Formula & Space group & Functional & Result \\
\hline
CoFe$_{6}$ & #166 & PBEsol+DMFT & largest screened d-shell local moment in the paramagnetic phase 0.666 μB; largest unscreened (instantaneous) d-shell local moment 1.930 μB; quasiparticle mass enhancement 1/Z 1.845 \\
Pb$_{3}$Zn$_{2}$S$_{5}$ & #119 & MACE-MPA-0 (machine-learned potential) & volume per atom 28.6 A^3/atom \\